Computed values

crystal, space group, method, VRH shear modulus G [GPa], Young's modulus E in the Hill approximation [GPa], C11 [GPa], C12 [GPa], C13 [GPa], C33 [GPa]
tetragonal Ta3Cu, P4/mmm, EAM (force field), 50.89, 136.4, 183.1, 133.0, 121.9, 165.1